Within r²SCAN, Ba2Pd in P42/mnm is found to have a V/N of 45.0 Å^3/atom.

Within r²SCAN, Ti3InN in Pm-3m, #221 (non-spin-polarized) is found to have a V/N of 14.6 Å^3/atom.

Hf2ZnSi2As2 in P-4m2, #115 was studied in PBEsol, where its V/N equals 17.6 Å^3/atom.

Within r²SCAN, HfZrCu2 in P4mm is found to have a V/N of 17.0 Å^3/atom.